Relaxed structures from a DFT study of C on Si's site near the interface of SiO2 on the polar faces of 4H-SiC (model 3)

They can include metastable forms and reference structures, such as a clean host or a free molecule. Learned potentials proposed many of the starting structures, and made any amorphous part.

A periodic cell (C92H8O62Si118, charge +4), relaxed in r2SCAN:
280
Lattice="11.0972 0 0 -0.4268 11.089 0 -0.2774 0.1456 26.3739" pbc="T T T"
C 4.127 4.507 0.578
C 3.273 7.505 0.572
C 0.03 0.052 0.73
C 8.028 0.79 0.653
C 5.033 1.538 0.674
C 1.976 2.153 0.699
C 10.135 3.01 0.709
C 7.141 3.77 0.654
C 1.164 5.217 0.72
C 6.309 6.716 0.738
C 5.508 9.653 0.659
C 9.299 5.972 0.769
C 0.333 8.179 0.764
C 8.505 8.98 0.786
C 2.425 10.444 0.795
Si 3.731 2.778 1.22
Si 9.747 1.27 1.266
Si 6.741 2.042 1.291
Si 0.704 3.517 1.336
Si 8.84 4.255 1.306
Si 5.851 4.991 1.283
Si 2.87 5.753 1.252
Si 8.018 7.209 1.327
Si 5.009 7.954 1.286
Si 4.206 10.903 1.274
Si -0.114 6.462 1.351
Si 2.014 8.657 1.366
Si 10.21 9.444 1.395
Si 7.166 10.194 1.353
Si 1.579 0.543 1.627
C 3.724 2.768 3.146
C 9.732 1.281 3.188
C 6.73 2.029 3.184
C 0.756 3.499 3.212
C 8.861 4.242 3.2
C 5.863 4.987 3.177
C 2.889 5.741 3.163
C -0.092 6.467 3.232
C 8.018 7.222 3.213
C 5.012 7.951 3.184
C 2.042 8.685 3.243
C 7.169 10.168 3.226
C 4.173 10.9 3.187
C 10.177 9.434 3.267
C 1.616 0.55 3.403
Si 6.303 0.309 3.842
Si 8.435 2.519 3.832
Si 5.442 3.267 3.811
Si 2.467 4.015 3.822
Si 7.574 5.484 3.829
Si 4.589 6.228 3.822
Si 6.722 8.442 3.842
Si 3.35 1.06 3.879
Si 0.303 1.803 3.907
Si 10.56 4.749 3.852
Si 1.613 6.954 3.86
Si 9.719 7.705 3.869
Si 3.749 9.182 3.854
Si 0.761 9.893 3.947
Si 8.872 10.661 3.87
C 6.305 0.304 5.737
C 8.441 2.521 5.73
C 5.448 3.265 5.713
C 2.471 4.011 5.724
C 10.579 4.749 5.742
C 7.584 5.485 5.724
C 4.596 6.229 5.719
C 1.618 6.966 5.75
C 6.726 8.44 5.735
C 3.745 9.186 5.749
C 3.335 1.056 5.767
C 0.326 1.797 5.781
C 9.721 7.708 5.756
C 0.764 9.914 5.815
C 8.872 10.659 5.761
Si 5.874 4.993 6.346
Si 1.621 0.563 6.41
Si 9.719 1.294 6.387
Si 6.73 2.028 6.354
Si 3.751 2.781 6.37
Si 0.768 3.523 6.379
Si 8.87 4.251 6.354
Si 2.9 5.733 6.365
Si -0.09 6.48 6.375
Si 8.011 7.211 6.364
Si 5.023 7.948 6.37
Si 2.05 8.683 6.407
Si 10.148 9.426 6.414
Si 7.16 10.159 6.376
Si 4.179 10.903 6.388
C 6.728 2.029 8.241
C 8.879 4.261 8.238
C 5.87 4.997 8.234
C 8.014 7.218 8.247
C 1.615 0.57 8.308
C 9.726 1.297 8.264
C 3.744 2.782 8.259
C 0.771 3.527 8.268
C 2.892 5.741 8.256
C -0.091 6.497 8.261
C 5.018 7.951 8.261
C 2.04 8.694 8.296
C 10.148 9.437 8.303
C 7.16 10.156 8.266
C 4.17 10.905 8.276
Si 7.163 3.763 8.841
Si 11 0.073 8.937
Si 8.022 0.794 8.877
Si 5.016 1.544 8.89
Si 2.053 2.297 8.923
Si 10.159 3.02 8.873
Si 4.165 4.499 8.882
Si 1.18 5.263 8.875
Si 9.301 5.997 8.871
Si 6.312 6.724 8.872
Si 3.316 7.46 8.908
Si 0.336 8.214 8.939
Si 8.446 8.929 8.923
Si 5.451 9.671 8.904
Si 2.469 10.415 8.932
C 7.167 3.766 10.708
C 8.03 0.787 10.755
C 5.01 1.542 10.791
C 10.167 3.022 10.77
C 4.147 4.506 10.787
C 1.163 5.285 10.766
C 9.312 6.004 10.755
C 6.315 6.724 10.754
C 3.302 7.461 10.82
C 8.455 8.921 10.835
C 5.446 9.665 10.801
C 2.463 10.421 10.84
C -0.099 0.087 10.851
C 2.053 2.317 10.855
C 0.338 8.233 10.862
Si 6.746 2.033 11.307
Si 8.881 4.274 11.307
Si 5.88 4.996 11.321
Si 9.698 1.32 11.445
Si 0.755 3.58 11.356
Si 2.853 5.738 11.378
Si -0.107 6.512 11.443
Si 8.018 7.178 11.435
Si 5.023 7.927 11.407
Si 7.164 10.157 11.407
Si 4.174 10.9 11.444
Si 1.618 0.577 11.455
Si 3.783 2.79 11.481
Si 2.048 8.705 11.502
Si 10.145 9.458 11.506
C 6.776 1.991 13.119
C 8.922 4.28 13.128
C 5.863 4.975 13.146
C 0.837 3.719 13.312
C 2.751 5.606 13.341
C 4.999 7.847 13.284
C 7.159 10.129 13.286
C 1.637 0.612 13.352
C 9.712 1.375 13.394
C -0.109 6.538 13.368
C 8.018 7.128 13.36
C 4.198 10.867 13.357
C 3.958 2.688 13.526
C 2.078 8.704 13.462
C 10.148 9.487 13.459
C 2.167 4.283 13.662
Si 6.347 0.338 13.817
Si 0.371 1.896 13.844
Si 8.338 2.68 13.878
Si 5.753 3.297 13.941
Si 10.485 4.846 13.891
Si 7.548 5.296 13.895
Si 4.601 6.083 13.881
Si 6.729 8.354 13.858
Si 3.364 0.976 14.029
Si 1.568 6.993 14.045
Si 9.683 7.73 14.018
Si 3.86 9.132 14.015
Si 8.81 10.703 14.007
Si 0.781 9.98 14.051
O 2.929 3.456 14.363
C 7.234 3.754 15.137
O 6.467 0.578 15.431
O 0.241 2.079 15.473
O 10.231 4.76 15.524
O 4.783 5.922 15.487
H 9.691 7.684 15.5
O 6.717 8.261 15.477
O 4.229 9.124 15.643
O 8.512 10.747 15.649
O 3.159 0.932 15.672
O 1.663 6.967 15.689
O 0.916 10.145 15.709
H 7.225 3.751 16.223
Si 5.576 8.739 16.528
Si 7.138 11.112 16.484
Si 1.811 11.122 16.657
Si 0.17 2.038 17.013
Si 10.451 4.777 17.121
Si 4.755 6.031 17.101
Si 1.812 6.488 17.248
O 6.337 9.951 17.295
O 0.855 5.203 17.444
O 8.003 1.198 17.488
O 5.281 7.508 17.522
O 1.149 0.968 17.59
O 3.243 5.871 17.572
O 10.436 3.185 17.678
O 5.564 4.829 17.788
O 2.695 10.495 17.817
O 9.436 5.696 17.941
O 1.526 7.616 18.355
Si 7.633 1.658 18.986
O 7.06 3.165 19.023
Si 5.712 4.05 19.203
Si 2.583 10.466 19.447
Si 9.566 6.279 19.48
O 4.46 3.08 19.555
O 10.376 7.683 19.578
O 6.57 0.647 19.678
Si 0.83 8.137 19.741
O 9.036 1.604 19.797
O 1.168 9.729 19.801
O 3.848 9.559 19.888
O 8.072 6.541 19.969
O 3.043 0.881 20.061
O 10.373 5.114 20.293
O 5.881 5.141 20.38
O 5.838 7.801 20.527
Si 3.85 2.131 20.736
Si 6.699 6.468 20.807
Si 4.773 8.899 21.046
O 1.345 7.538 21.16
Si 6.297 0.564 21.291
Si 9.066 1.685 21.41
O 5.036 1.504 21.644
O 2.937 3.027 21.72
O 5.593 10.124 21.739
Si 10.361 4.487 21.793
O 9.418 3.18 21.863
O 10.151 0.654 22.009
O 7.618 1.203 21.986
O 2.845 5.682 22.098
O 3.778 8.15 22.066
Si 2.464 7.246 22.292
O 0.714 4.15 22.393
O 7.085 6.328 22.378
Si 2.318 4.234 22.59
O 9.663 5.594 22.722
O 8.722 9.626 23.242
Si 8.273 5.978 23.404
Si 9.496 11.034 23.428
O 1.998 7.574 23.857
O -0.126 10.976 24.111
O 2.721 4.163 24.186
O 8.654 7.262 24.297
Si 8.043 8.721 24.398
O 9.052 0.816 24.474
O 7.841 4.879 24.488
O 6.437 8.606 24.521
O 7.141 2.422 24.649
O 5.308 4.159 24.588
O 5.964 11.1 24.648
O 3.937 9.13 24.685
O 4.084 6.414 24.753
Si 3.164 7.732 25.017
Si 3.928 4.824 25.064
Si 7.598 0.986 25.161
Si 6.784 3.881 25.161
Si 5.376 9.677 25.163
Si 0.786 0.379 25.544
O 1.405 1.95 25.712
O 8.54 9.419 25.775
O 1.783 10.629 25.793
H 4.765 1.664 25.949
H 9.888 3.185 25.984
H 0.831 5.353 25.995
H 6.05 6.864 26.016
H 0.047 8.334 26.04
H 9.048 6.137 26.053

A periodic cell (C92H8O62Si118, charge +1, net moment 1 μB), relaxed in r2SCAN:
280
Lattice="11.0972 0 0 -0.4268 11.089 0 -0.2774 0.1456 26.3739" pbc="T T T"
C 4.125 4.499 0.589
C 3.272 7.49 0.584
C 0.038 0.059 0.739
C 8.031 0.792 0.662
C 5.031 1.531 0.69
C 1.959 2.19 0.742
C 10.13 3.018 0.719
C 7.139 3.769 0.666
C 1.155 5.227 0.734
C 6.312 6.714 0.749
C 5.507 9.649 0.666
C 9.298 5.975 0.783
C 0.334 8.181 0.783
C 8.509 8.986 0.812
C 2.416 10.417 0.834
Si 3.717 2.757 1.224
Si 9.772 1.27 1.264
Si 6.739 2.033 1.3
Si 0.727 3.504 1.325
Si 8.851 4.25 1.312
Si 5.851 4.986 1.291
Si 2.867 5.743 1.254
Si 8.028 7.209 1.335
Si 5.011 7.946 1.292
Si 4.19 10.891 1.273
Si -0.104 6.464 1.357
Si 2.029 8.665 1.367
Si 10.229 9.453 1.397
Si 7.173 10.189 1.359
Si 1.626 0.551 1.612
C 9.731 1.285 3.192
C 6.729 2.03 3.192
C 3.725 2.769 3.157
C 0.75 3.507 3.221
C 8.857 4.245 3.208
C 5.861 4.988 3.184
C 2.888 5.738 3.169
C -0.095 6.469 3.243
C 8.017 7.225 3.222
C 5.011 7.95 3.191
C 7.166 10.172 3.233
C 4.172 10.897 3.192
C 2.041 8.676 3.255
C 10.178 9.436 3.275
C 1.617 0.553 3.403
Si 6.303 0.308 3.841
Si 8.441 2.518 3.829
Si 5.44 3.264 3.811
Si 2.462 4.009 3.818
Si 10.568 4.745 3.85
Si 7.578 5.484 3.827
Si 4.587 6.224 3.821
Si 6.725 8.442 3.839
Si 3.347 1.057 3.878
Si 0.313 1.802 3.897
Si 1.613 6.953 3.86
Si 9.727 7.706 3.868
Si 3.745 9.179 3.853
Si 0.769 9.896 3.936
Si 8.88 10.662 3.864
C 6.304 0.307 5.74
C 8.44 2.523 5.733
C 5.448 3.267 5.717
C 2.469 4.011 5.727
C 10.577 4.751 5.747
C 7.582 5.487 5.728
C 4.593 6.23 5.723
C 6.726 8.442 5.737
C 3.334 1.056 5.77
C 0.325 1.798 5.781
C 1.616 6.964 5.756
C 9.721 7.709 5.761
C 3.745 9.187 5.754
C 0.763 9.915 5.813
C 8.871 10.66 5.761
Si 6.728 2.033 6.35
Si 8.867 4.255 6.348
Si 5.871 4.996 6.343
Si 1.617 0.566 6.401
Si 9.718 1.297 6.378
Si 3.748 2.784 6.365
Si 0.764 3.525 6.374
Si 2.894 5.734 6.364
Si -0.093 6.48 6.373
Si 8.01 7.213 6.359
Si 5.021 7.951 6.364
Si 2.044 8.685 6.4
Si 10.146 9.429 6.404
Si 7.159 10.162 6.367
Si 4.176 10.907 6.384
C 6.727 2.031 8.242
C 8.876 4.262 8.236
C 5.869 4.998 8.236
C 8.014 7.219 8.248
C 1.615 0.571 8.305
C 9.725 1.297 8.259
C 3.744 2.784 8.257
C 0.771 3.528 8.268
C 2.892 5.741 8.259
C -0.09 6.495 8.264
C 5.019 7.952 8.258
C 2.039 8.696 8.293
C 10.149 9.437 8.302
C 7.161 10.158 8.263
C 4.169 10.907 8.276
Si 7.161 3.767 8.836
Si 10.998 0.076 8.927
Si 8.021 0.798 8.866
Si 5.012 1.549 8.888
Si 2.051 2.301 8.92
Si 10.155 3.022 8.866
Si 4.16 4.501 8.884
Si 1.181 5.262 8.884
Si 9.301 5.997 8.867
Si 6.31 6.725 8.866
Si 3.313 7.463 8.902
Si 0.334 8.213 8.933
Si 8.445 8.931 8.913
Si 5.45 9.675 8.895
Si 2.466 10.418 8.924
C 8.028 0.788 10.748
C 7.167 3.768 10.706
C -0.099 0.087 10.847
C 5.006 1.548 10.792
C 2.055 2.315 10.847
C 10.161 3.022 10.754
C 4.147 4.506 10.787
C 1.17 5.279 10.775
C 9.314 6.005 10.755
C 6.314 6.726 10.752
C 3.303 7.47 10.807
C 8.455 8.922 10.831
C 5.448 9.67 10.795
C 2.462 10.424 10.836
C 0.338 8.231 10.863
Si 6.745 2.034 11.297
Si 8.885 4.271 11.301
Si 5.876 4.994 11.317
Si 1.62 0.583 11.447
Si 9.698 1.325 11.428
Si 0.753 3.567 11.38
Si 2.865 5.746 11.406
Si -0.097 6.503 11.445
Si 8.02 7.176 11.426
Si 5.02 7.93 11.393
Si 7.165 10.159 11.395
Si 4.173 10.906 11.432
Si 3.771 2.8 11.496
Si 2.051 8.707 11.494
Si 10.147 9.457 11.496
C 6.781 1.99 13.11
C 8.917 4.285 13.125
C 5.857 4.977 13.144
C 0.809 3.698 13.296
C 2.763 5.67 13.327
C 5.003 7.857 13.274
C 7.16 10.132 13.28
C 4.199 10.868 13.35
C 1.634 0.617 13.35
C 9.709 1.374 13.382
C -0.1 6.528 13.377
C 8.018 7.129 13.355
C 3.949 2.691 13.542
C 2.072 8.72 13.462
C 10.148 9.486 13.456
C 2.169 4.301 13.663
Si 6.345 0.342 13.8
Si 0.368 1.917 13.813
Si 6.73 8.355 13.841
Si 8.339 2.682 13.863
Si 5.743 3.289 13.925
Si 10.506 4.814 13.883
Si 7.542 5.292 13.883
Si 4.576 6.09 13.854
Si 3.367 0.985 14.016
Si 1.597 6.989 14.037
Si 9.691 7.719 14.007
Si 3.856 9.136 13.995
Si 0.782 9.989 14.037
Si 8.813 10.707 13.99
O 2.993 3.483 14.371
C 7.231 3.747 15.128
O 6.461 0.575 15.423
O 0.226 2.043 15.46
O 10.238 4.761 15.533
O 4.796 5.944 15.472
H 9.684 7.687 15.492
O 6.719 8.27 15.468
O 4.224 9.126 15.636
O 8.512 10.749 15.643
O 3.17 0.919 15.669
O 1.645 6.996 15.703
O 0.904 10.147 15.709
H 7.218 3.741 16.213
Si 5.572 8.74 16.508
Si 7.135 11.108 16.465
Si 1.812 11.118 16.641
Si 0.188 2.039 16.994
Si 10.457 4.779 17.117
Si 4.753 6.037 17.073
Si 1.816 6.504 17.24
O 6.334 9.95 17.287
O 7.993 1.188 17.488
O 0.84 5.241 17.484
O 5.278 7.513 17.515
O 1.168 0.979 17.591
O 3.244 5.867 17.557
O 10.47 3.185 17.682
O 5.561 4.838 17.779
O 2.687 10.486 17.813
O 9.42 5.669 17.955
O 1.568 7.625 18.374
Si 7.625 1.654 18.981
O 7.055 3.163 19.015
Si 5.711 4.058 19.189
Si 2.58 10.466 19.438
Si 9.574 6.268 19.481
O 4.46 3.089 19.553
O 10.395 7.668 19.562
O 6.554 0.652 19.676
Si 0.847 8.132 19.747
O 9.024 1.598 19.8
O 1.169 9.729 19.81
O 3.849 9.566 19.887
O 3.041 0.886 20.047
O 8.085 6.555 19.98
O 10.376 5.11 20.304
O 5.892 5.147 20.366
O 5.845 7.806 20.528
Si 3.84 2.139 20.729
Si 6.707 6.472 20.811
Si 4.772 8.899 21.046
O 1.343 7.544 21.174
Si 6.285 0.571 21.291
Si 9.059 1.675 21.418
O 5.019 1.505 21.639
O 2.923 3.035 21.702
O 5.589 10.128 21.731
Si 10.359 4.483 21.806
O 9.423 3.172 21.857
O 10.131 0.635 22.008
O 7.598 1.223 21.977
O 2.835 5.682 22.092
O 3.777 8.143 22.052
Si 2.463 7.246 22.314
O 0.713 4.152 22.402
O 7.081 6.316 22.377
Si 2.319 4.235 22.605
O 9.65 5.589 22.721
O 8.736 9.623 23.254
Si 8.263 5.972 23.421
Si 9.501 11.039 23.456
O 1.998 7.58 23.864
O -0.125 11.01 24.116
O 2.737 4.154 24.182
O 8.649 7.262 24.29
Si 8.047 8.728 24.417
O 9.023 0.831 24.453
O 7.837 4.859 24.482
O 6.44 8.607 24.511
O 5.311 4.176 24.589
O 7.113 2.414 24.655
O 4.062 6.407 24.744
O 3.951 9.109 24.677
O 5.961 11.091 24.651
Si 3.928 4.822 25.094
Si 3.158 7.732 25.053
Si 7.586 0.985 25.185
Si 6.777 3.874 25.189
Si 5.378 9.668 25.186
Si 0.827 0.395 25.561
O 1.364 1.971 25.694
O 8.538 9.427 25.782
O 1.751 10.552 25.782
H 4.761 1.658 25.964
H 9.886 3.19 25.995
H 0.823 5.368 26.009
H 6.051 6.861 26.028
H 9.055 6.134 26.068
H 0.057 8.34 26.058

A periodic cell (C92H8O62Si118, charge +1, net moment 1 μB), relaxed in r2SCAN:
280
Lattice="11.0972 0 0 -0.4268 11.089 0 -0.2774 0.1456 26.3739" pbc="T T T"
C 4.13 4.499 0.583
C 3.277 7.489 0.578
C 0.043 0.057 0.735
C 8.037 0.79 0.657
C 5.036 1.529 0.684
C 1.965 2.188 0.737
C 10.135 3.016 0.715
C 7.144 3.768 0.661
C 1.16 5.225 0.729
C 6.317 6.713 0.744
C 5.513 9.648 0.662
C 9.303 5.972 0.779
C 0.338 8.178 0.778
C 8.515 8.986 0.808
C 2.421 10.415 0.829
Si 3.722 2.756 1.217
Si 2.872 5.742 1.248
Si 9.777 1.267 1.259
Si 6.744 2.031 1.294
Si 0.732 3.502 1.32
Si 8.856 4.247 1.307
Si 5.857 4.985 1.286
Si 8.034 7.208 1.33
Si 5.017 7.945 1.286
Si 4.195 10.889 1.267
Si -0.099 6.461 1.353
Si 2.033 8.663 1.362
Si 10.234 9.451 1.392
Si 7.179 10.187 1.355
Si 1.631 0.549 1.607
C 9.736 1.281 3.188
C 6.735 2.026 3.186
C 3.73 2.766 3.15
C 0.754 3.503 3.216
C 8.862 4.242 3.203
C 5.866 4.985 3.179
C 2.892 5.734 3.164
C -0.091 6.465 3.239
C 8.022 7.221 3.217
C 5.016 7.946 3.185
C 7.172 10.168 3.229
C 4.176 10.893 3.186
C 2.046 8.671 3.25
C 10.182 9.432 3.272
C 1.621 0.548 3.398
Si 6.308 0.303 3.835
Si 8.447 2.514 3.822
Si 5.445 3.26 3.804
Si 2.467 4.005 3.811
Si 10.572 4.741 3.845
Si 7.584 5.48 3.822
Si 4.591 6.22 3.816
Si 6.729 8.438 3.835
Si 3.75 9.174 3.847
Si 3.352 1.053 3.87
Si 0.318 1.798 3.892
Si 1.618 6.949 3.856
Si 9.732 7.702 3.864
Si 0.774 9.892 3.932
Si 8.885 10.659 3.86
C 6.309 0.301 5.733
C 8.447 2.518 5.726
C 5.452 3.262 5.709
C 2.473 4.005 5.721
C 10.581 4.745 5.744
C 7.587 5.481 5.724
C 4.597 6.223 5.718
C 6.729 8.435 5.734
C 3.748 9.179 5.747
C 3.339 1.05 5.762
C 0.33 1.793 5.776
C 1.62 6.957 5.753
C 9.726 7.703 5.758
C 0.769 9.908 5.81
C 8.876 10.655 5.758
Si 6.734 2.029 6.338
Si 8.873 4.249 6.345
Si 5.876 4.99 6.336
Si 1.621 0.559 6.394
Si 9.723 1.293 6.374
Si 3.752 2.778 6.356
Si 0.768 3.519 6.369
Si 2.898 5.727 6.359
Si -0.089 6.473 6.371
Si 8.015 7.207 6.355
Si 5.023 7.943 6.361
Si 2.049 8.677 6.398
Si 10.15 9.423 6.401
Si 7.163 10.156 6.362
Si 4.18 10.898 6.372
C 6.735 2.025 8.226
C 3.748 2.775 8.245
C 8.883 4.255 8.235
C 5.874 4.992 8.228
C 8.019 7.212 8.245
C 1.618 0.562 8.297
C 9.73 1.292 8.257
C 0.775 3.521 8.264
C 2.894 5.732 8.255
C -0.085 6.487 8.265
C 5.019 7.942 8.257
C 2.043 8.685 8.295
C 10.152 9.43 8.299
C 7.163 10.149 8.258
C 4.171 10.894 8.261
Si 7.166 3.76 8.828
Si 11.002 0.068 8.922
Si 8.023 0.79 8.857
Si 5.021 1.536 8.859
Si 2.055 2.292 8.91
Si 10.164 3.016 8.869
Si 4.165 4.495 8.873
Si 1.186 5.252 8.883
Si 9.305 5.99 8.867
Si 6.314 6.719 8.861
Si 3.315 7.447 8.909
Si 0.337 8.206 8.932
Si 8.448 8.925 8.911
Si 5.451 9.665 8.888
Si 2.469 10.41 8.917
C 8.027 0.78 10.737
C 5.021 1.527 10.744
C 7.172 3.763 10.7
C 6.317 6.723 10.747
C -0.099 0.08 10.842
C 2.063 2.305 10.834
C 10.176 3.016 10.766
C 4.153 4.496 10.771
C 1.171 5.269 10.779
C 9.317 5.998 10.758
C 3.3 7.442 10.826
C 8.456 8.917 10.831
C 5.444 9.659 10.789
C 2.462 10.415 10.829
C 0.339 8.224 10.863
Si 6.743 2.026 11.278
Si 8.89 4.264 11.301
Si 5.878 4.992 11.303
Si 1.618 0.578 11.439
Si 9.693 1.315 11.419
Si 3.796 2.777 11.448
Si 0.775 3.561 11.396
Si 2.86 5.707 11.431
Si -0.095 6.496 11.447
Si 8.021 7.172 11.425
Si 5.019 7.921 11.395
Si 7.161 10.152 11.388
Si 4.174 10.902 11.419
Si 2.052 8.698 11.491
Si 10.149 9.452 11.498
C 6.768 1.993 13.094
C 8.916 4.279 13.13
C 5.855 4.992 13.128
C 1.615 0.619 13.343
C 0.818 3.666 13.317
C 4.997 7.859 13.277
C 7.146 10.13 13.271
C 4.181 10.886 13.338
C 9.68 1.359 13.359
C 4.016 2.634 13.353
C 2.766 5.617 13.373
C -0.096 6.522 13.381
C 8.016 7.129 13.358
C 2.073 8.719 13.454
C 10.148 9.484 13.465
Si 6.329 0.347 13.79
Si 0.324 1.887 13.827
Si 6.724 8.357 13.843
Si 8.318 2.677 13.858
Si 5.704 3.306 13.891
Si 10.498 4.81 13.891
Si 7.535 5.292 13.88
Si 4.583 6.092 13.874
Si 3.343 1.048 13.983
C 2.053 4.356 14.001
Si 1.6 6.999 14.045
Si 9.691 7.717 14.011
Si 3.852 9.15 13.991
Si 0.787 9.995 14.045
Si 8.796 10.699 13.988
C 7.198 3.743 15.113
O 2.278 4.072 15.172
O 6.451 0.584 15.411
O 0.086 1.941 15.462
O 10.248 4.768 15.54
O 4.837 5.951 15.48
H 9.685 7.678 15.495
O 6.713 8.281 15.469
O 3.198 0.991 15.638
O 4.22 9.142 15.629
O 8.49 10.738 15.634
O 1.669 7.054 15.701
O 0.956 10.187 15.712
H 7.183 3.736 16.199
Si 5.565 8.754 16.508
Si 7.124 11.12 16.458
Si 1.873 11.173 16.626
Si 0.285 2.122 16.972
Si 10.462 4.832 17.128
Si 4.76 6.047 17.081
Si 1.844 6.566 17.241
O 6.321 9.967 17.285
O 7.979 1.204 17.474
O 0.793 5.39 17.535
O 5.269 7.53 17.517
O 1.288 1.087 17.569
O 3.248 5.876 17.553
O 10.57 3.247 17.691
O 5.58 4.858 17.786
O 2.741 10.533 17.799
O 9.374 5.666 17.961
O 1.659 7.711 18.366
Si 7.633 1.665 18.973
O 7.08 3.18 19.016
Si 5.743 4.082 19.194
Si 2.608 10.503 19.424
Si 9.592 6.299 19.469
O 10.445 7.683 19.499
O 4.489 3.122 19.565
O 6.556 0.674 19.676
Si 0.884 8.177 19.722
O 9.036 1.594 19.785
O 1.188 9.781 19.791
O 3.865 9.593 19.886
O 3.07 0.918 20.042
O 8.123 6.626 20.006
O 10.389 5.145 20.3
O 5.941 5.176 20.363
O 5.858 7.833 20.529
Si 3.863 2.168 20.733
Si 6.734 6.51 20.816
Si 4.784 8.924 21.045
O 1.358 7.59 21.16
Si 6.297 0.594 21.292
Si 9.076 1.683 21.401
O 5.036 1.532 21.649
O 2.936 3.061 21.699
O 5.6 10.152 21.735
O 9.443 3.182 21.829
Si 10.368 4.5 21.794
O 10.141 0.641 22.002
O 7.615 1.242 21.97
O 2.834 5.707 22.08
O 3.789 8.166 22.05
Si 2.47 7.274 22.303
O 0.721 4.17 22.392
O 7.091 6.346 22.385
Si 2.325 4.259 22.597
O 9.653 5.593 22.72
O 8.741 9.627 23.249
Si 8.271 5.981 23.424
Si 9.507 11.043 23.448
O 2.006 7.595 23.855
O -0.12 11.01 24.11
O 2.74 4.173 24.174
O 8.663 7.267 24.299
O 9.031 0.836 24.447
Si 8.056 8.731 24.415
O 7.84 4.863 24.478
O 6.449 8.607 24.508
O 5.316 4.18 24.584
O 5.97 11.092 24.646
O 7.118 2.416 24.652
O 4.069 6.414 24.739
O 3.959 9.115 24.675
Si 3.163 7.739 25.046
Si 3.934 4.829 25.088
Si 7.594 0.986 25.18
Si 6.781 3.876 25.183
Si 5.387 9.67 25.181
Si 0.832 0.393 25.555
O 1.37 1.968 25.689
O 8.542 9.434 25.779
O 1.755 10.548 25.777
H 4.767 1.656 25.958
H 9.891 3.186 25.99
H 0.827 5.365 26.004
H 6.058 6.859 26.023
H 9.062 6.132 26.065
H 0.061 8.337 26.054
